DFT results

At the r²SCAN + spin-orbit coupling level, InAsTe3 (No. 11) (remark: The undoped crystal's own electrons and holes change the coefficient by 10 μV/K or more up to 10²⁰ per cm³ at 300 K, up to 10²¹ at 600 K and up to 10²¹ at 900 K, and the second set's often at heavier doping and lower temperature too. Those values, of which some even have their sign reversed, hang on the overlap, and on giving electrons and holes the same relaxation time. r2SCAN can close a real gap. HSE06 gives these bands a gap of 0.09 eV) shows an intrinsic thermopower at 300 K with a scattering rate proportional to the density of states of -83 μV K⁻¹, an intrinsic thermopower at 600 K with a scattering rate proportional to the density of states of -52 μV K⁻¹ and an intrinsic thermopower at 900 K with a scattering rate proportional to the density of states of -49 μV K⁻¹. According to r²SCAN+rVV10, Ta5Se2 (No. 139) has a distance between the nearest tantalum and selenium atoms of 2.67 Å and a shortest Ta–Ta bond length of 2.86 Å. According to r²SCAN, YZr4O9 (No. 1) has an energy above the hull (EAH) of 83 meV atom⁻¹, a cohesive energy of 7.39 eV atom⁻¹ and a crystallographic density Dx of 5.77 g/cm^3. At the r²SCAN level, γ-CaSO4 (No. 180) (at 300 K) shows a median mean free path Λ of thermal energy carriers of 15 nm, a median speed of heat-carrying phonons of 3.4 km/s and a median relaxation time τ of the heat carriers of 4.1 ps.